First-principles data

Task: estimate the rev-vdW-DF2 on r²SCAN+rVV10 geometries result for the reaction S-S + CH3OH → S-OCH3 + H-S of one molecule with one S-S bond in GeS$_2$ (amorphous) (at one 2.05 Å bond picked as typical, with the attacked S bonded to 1 S and 1 Ge, and the leaving S to 1 S and 1 Ge at an angle of 101° to the bond) (remark: not checked against measurements; a learned potential made the glass).
Answer: energy of the molecule beside the bond before it reacts (relative to the free gas and the empty glass) -0.21 eV